Formula	Space group	Functional	Unit-cell edge length a [Å]	Cell parameter along the c axis [Å]
La₂ScPd₄Si₃	P4̄m2, #115	r²SCAN	4.293	10.46